DFT results

## aqueous cleavage of the Si-N bond of Si(OH)3-NHSiH3 (a cluster model of silicon nitride) by NH2OH (by its O), 3 extra explicit H2O, [etchant] = 1 M, associative pathway
ωB97M-V/SMD//B3LYP-D4 results
remark: this method missed its lab check
Gibbs energy of the product complex relative to the separated reactants (25 °C): 0.8 kJ/mol